Compound & Space group & System & Method & Remark & Result & lab value \\
\hline
HAlO$_{2}$ & #36 & +0.8% biaxial strain in the (010) plane & PBE+D3(BJ) & doubtful & directional harmonic mean hole mass ⟨1/m$_{h}$*⟩⁻¹ 1.120 mₑ & - \\
R-phase bismuth iron oxide & - & - & PBEsol & - & directional harmonic mean hole mass ⟨1/m$_{h}$*⟩⁻¹ 3.083 mₑ; maximum spin magnetic moment on a single atom 3.610 μ_B & ordered moment 3.8 μB (for Fe, approximate) \\